{"formula": "substitutional Sn on the Ta site in amorphous Ta36Si14N50", "case": "unweighted average over sites", "xc": "r2SCAN", "remark": "not checked against measurements; a learned potential made the glass; some hops don't start from their lowest state; some hops end in hardly any well; the glass settled further at some sites; only 1 site gave a value; sites were chosen for an easy hop of the host's atom", "Em (hop into adjacent Ta vacancy) [eV]": 0.30, "vacancy-hop activation energy relative to Ta self-diffusion (migration barrier difference minus binding energy) [eV]": -1.56}